Simulation summary

HSE06 gives the H(i)–La(Hf) center in ferroelectric orthorhombic hafnium(IV) oxide (charge -1, spin 1/2, about C1 symmetry, nucleus: Hf with 7 O at 2.00 to 2.29 Å and 1 H at 2.21 Å, 2.21 Å from the atom with the most spin) (remark: this charge is never the stable one; the electron may be partly the host's own; the isotropic part lacks core polarization) a ¹⁷⁷Hf HFC principal value A_ii (lowest in magnitude) of 1.24 MHz, a ¹⁷⁷Hf A-tensor eigenvalue of intermediate magnitude of 1.63 MHz and a ¹⁷⁷Hf HFC principal value A_ii (greatest in magnitude) of 20.7 MHz.